{"compound": "SrThBr₆", "space_group": "No. 12", "system": "on the lattice of CaThBr6", "method": "r2SCAN+D3(BJ)", "calculated smallest direct gap [eV]": 4.400}
{"compound": "MgCdZnO3", "space_group": "P3m1", "system": "at 15 GPa", "method": "GGA-PBEsol", "calculated smallest direct gap [eV]": 0.573}
{"compound": "BaCaS₂", "space_group": "No. 166", "method": "GGA-PBEsol", "calculated smallest direct gap [eV]": 2.336}
{"compound": "Ti₂Pt₂GeSi", "space_group": "No. 115", "system": "-2.4% biaxial strain in the (001) plane", "method": "HSE", "calculated smallest direct gap [eV]": 1.527}
{"compound": "TlAlPAs", "space_group": "R3m", "method": "HSE", "calculated smallest direct gap [eV]": 0.826}
{"compound": "Mo₄Se₅Te₃", "space_group": "No. 156", "method": "HSE", "calculated smallest direct gap [eV]": 0.755}
{"compound": "RbBa2TaO5", "space_group": "Immm", "system": "-0.8% biaxial strain in the (010) plane", "method": "GW (G₀W₀@HSE06)", "calculated smallest direct gap [eV]": 5.214}
{"compound": "Janus SnSSe", "space_group": "P3m1", "system": "+3% uniaxial strain along [11-20]", "method": "DD-r2SCANH", "calculated smallest direct gap [eV]": 2.129}
{"compound": "GaAlN₂", "space_group": "No. 25", "method": "DD-r2SCANH", "calculated smallest direct gap [eV]": 4.630}
{"compound": "Al₂Se₂S", "space_group": "No. 8", "system": "on the lattice of Ga2Se2S", "method": "r2SCAN+rVV10", "calculated smallest direct gap [eV]": 2.727}
{"compound": "GaAlAsSb", "space_group": "No. 25", "system": "-1.5% biaxial strain in the (001) plane", "method": "GGA-PBEsol", "remark": "doubtful: the gap is so narrow that the bands may be crossed or inverted", "calculated smallest direct gap [eV]": 0.275}
{"compound": "Pb3Sn3SeS5", "space_group": "Cm", "system": "-0.75% biaxial strain in the (100) plane", "method": "r2SCANh", "calculated smallest direct gap [eV]": 1.286}